Calculations on orthorhombic Hf$_{2}$Au$_{2}$Al (No. 65) with r2SCAN yield a ΔH$_{f}$ of -0.5 eV per atom.

Calculations on monoclinic TlCaCuCl$_{4}$ (No. 11) with r2SCAN+rVV10 yield a ΔH$_{f}$ of -1.7 eV per atom.

With r2SCAN+rVV10, we obtain for CsBiHgBr6 (P312) a ΔH$_{f}$ of -1.0 eV per atom.

Calculations on Ti3AuAl2 (P4/mmm) with r2SCAN yield a ΔH$_{f}$ of -0.4 eV per atom.

With r2SCAN, we obtain for orthorhombic Dy$_{4}$GaSbS$_{9}$ (No. 41) a ΔH$_{f}$ of -1.8 eV per atom.

With r2SCAN, we obtain for rhombohedral Nb$_{3}$CrFe$_{8}$ (No. 160) a ΔH$_{f}$ of 0.0 eV per atom.

Calculations on monoclinic C$_{17}$H$_{17}$ClIN$_{3}$O (No. 9) with r2SCAN+rVV10 yield a ΔH$_{f}$ of -0.1 eV per atom.

With r2SCAN, we obtain for monoclinic LiCuRuF$_{6}$ (No. 7) a ΔH$_{f}$ of -2.2 eV per atom.

Calculations on K5Hf2F13 (C2/m) with r2SCAN yield a ΔH$_{f}$ of -3.6 eV per atom.

Calculations on tetragonal CrRu$_{5}$Si$_{4}$ (No. 123) with r2SCAN yield a ΔH$_{f}$ of -0.5 eV per atom.

Calculations on tetragonal Cr$_{3}$MnRh$_{4}$ (No. 139) with r2SCAN yield a ΔH$_{f}$ of -0.2 eV per atom.

With r2SCAN, we obtain for hexagonal Hf$_{3}$FeAl$_{3}$Ge$_{2}$ (No. 189) a ΔH$_{f}$ of -0.5 eV per atom.

With r2SCAN+rVV10, we obtain for orthorhombic RbTl$_{2}$CdCl$_{5}$ (No. 71) a ΔH$_{f}$ of -1.5 eV per atom.

Calculations on triclinic C$_{14}$H$_{14}$MoO$_{6}$ (No. 2) with r2SCAN+rVV10 yield a ΔH$_{f}$ of -0.3 eV per atom.

Calculations on La3PdAg3 (Imm2) with r2SCAN yield a ΔH$_{f}$ of -0.4 eV per atom.

Calculations on monoclinic Na$_{6}$H$_{5}$Cl (No. 12) with r2SCAN yield a ΔH$_{f}$ of -0.6 eV per atom.